Formula, Symmetry, Case, Method, Remark, Result, expt.
MoSiC2, P63mc, -, revTPSS, -, mean density of states in a window of roughly ±0.2 eV centred on EF 0.444 states/eV per atom, -
Cr2TaW2, No. 139, -, GGA-PBE, -, mean density of states in a window of roughly ±0.2 eV centred on EF 0.454 states/eV per atom, -
GeSi5W3, No. 8, sheared by +4.5% between the [001] and [010] axes, rSCAN, doubtful, mean density of states in a window of roughly ±0.2 eV centred on EF 0.086 states/eV per atom, -
Pb4C3Ge, P3m1, -, DFT-LDA, -, mean density of states in a window of roughly ±0.2 eV centred on EF 0.320 states/eV per atom, -
ordered Si0.5Ge0.125Sn0.375, No. 3, (001) plane strained biaxially by -2%, r2SCAN+rVV10, -, mean density of states in a window of roughly ±0.2 eV centred on EF 0.021 states/eV per atom, -
rock salt scandium monoselenide, No. 225, -, AM05, -, mean density of states in a window of roughly ±0.2 eV centred on EF 0.594 states/eV per atom; Fermi velocity averaged over the Fermi surface 6.670 10⁵ m/s, -
PtPbCSn, P3m1, -, GGA-PBEsol, -, mean density of states in a window of roughly ±0.2 eV centred on EF 0.514 states/eV per atom, -
PtFe3, P4/mmm, on the lattice of MnFe3, r²SCAN, -, mean density of states in a window of roughly ±0.2 eV centred on EF 0.555 states/eV per atom; Fermi velocity averaged over the Fermi surface 3.882 10⁵ m/s; spin polarization near EF -58.46 %; largest atomic spin magnetic moment 2.878 Bohr magnetons, "unstrained PtFe3 (Cu3Au type, Pm-3m): ordered moment = 2.7 μB (for Fe, 4.2 K, atomically ordered)"